Calculated properties

CH3CO adsorbed on Si-terminated CoSi2(111) was studied in rev-vdW-DF2, where its shortest C-Co distance (adsorbate C, surface Co) equals 1.88 Å, its shortest C-Si distance (adsorbate C, surface Si) equals 2.38 Å, its shortest O-Si distance (adsorbate O, surface Si) equals 1.79 Å, its C-H bond length of the adsorbed species equals 1.10 Å, its intra-adsorbate C–C bond length equals 1.50 Å and its C-O bond length of the adsorbed species equals 1.32 Å.